{"compound": "trigonal AcAlOsO6", "space_group": "#149", "method": "r²SCAN", "basal-plane hole effective mass [mₑ]": 20, "hole effective mass along [001] [mₑ]": 9.8}
{"compound": "triclinic NaSrP3O9", "space_group": "#2", "method": "r²SCAN", "linear pressure coefficient of Eg [meV/GPa]": 67.2, "computed ∂Eg/∂(ln V) [eV]": -3.34, "computed direct-gap volume deformation potential aV [eV]": -3.61, "B [GPa]": 49.7}
{"compound": "Pd12Sn3As", "space_group": "P4/mmm", "method": "r²SCAN", "interband ε2 at 0.5 eV": 38, "interband ε2 at 0.75 eV": 44, "interband ε2 at 1 eV": 49, "interband ε2 at 1.25 eV": 52, "interband ε2 at 1.5 eV": 50, "interband ε2 at 2 eV": 33}
{"compound": "V3Ni2Rh3", "space_group": "Immm", "method": "r²SCAN", "V/N [Å³ per atom]": 12.7}
{"compound": "Zr2CSe", "space_group": "R-3m", "method": "r²SCAN", "interband ε2 at 3 eV": 9.3, "interband ε2 at 5 eV": 11}
{"compound": "monoclinic ScZrMnSi2", "space_group": "#12", "method": "r²SCAN", "V/N [Å³ per atom]": 16.9}
{"compound": "Sc6PdGe2", "space_group": "P-62m", "method": "r²SCAN", "formation energy [eV per atom]": -0.70}
{"compound": "rhombohedral Ti3Nb3Sb2", "space_group": "#155", "method": "r²SCAN", "unscreened Drude ħω_p [eV]": 3.24, "minimum unscreened plasma energy over polarizations [eV]": 3.16, "lowest volume plasmon energy Ep [eV]": 19.03, "percentage of solar radiation absorbed by an opaque slab [%]": 41, "daylight transmission at 10 nm thickness [%]": 19, "spectral width of the indefinite-permittivity range [eV]": 0.00}